Computed values

| Formula | Space group | Case | Method | Remark | Result |
|---|---|---|---|---|---|
| Ruddlesden–Popper K₃Cd₂F₇ | - | - | GGA-PBEsol | doubtful | hole effective mass mh* harmonically averaged over directions 1.255 m0 |
| Al₅GaPBi₂Sb₃ | Cm | - | r²SCAN | - | hole effective mass mh* harmonically averaged over directions 0.132 m0 |
| ordered Al₀.₅Ga₀.₅Te | Cm | - | r²SCAN+D3(BJ) | - | hole effective mass mh* harmonically averaged over directions 0.308 m0 |
| Mg₂GaVO₆ | R3 | at the lattice parameters of Mg₂InVO₆ | r²SCAN | - | hole effective mass mh* harmonically averaged over directions 1.458 m0 |
| K4Au2PBi | Amm2 | +2% uniaxial strain along [100], other dimensions held | r²SCAN | doubtful | hole effective mass mh* harmonically averaged over directions 1.142 m0 |
| KBiSeTe | R3m | - | LAK | doubtful | hole effective mass mh* harmonically averaged over directions 1.839 m0 |
| Zn5SeTe4 | Cm | +1% uniaxial strain along [001] | GGA-PBEsol | - | hole effective mass mh* harmonically averaged over directions 0.189 m0; strain energy 0.625 meV atom⁻¹; σ (uniaxial, tension positive) 0.824 GPa |
| C₁₃H₁₁Br₂N₂Sb | Cm | - | LAK | doubtful | hole effective mass mh* harmonically averaged over directions 4.486 m0 |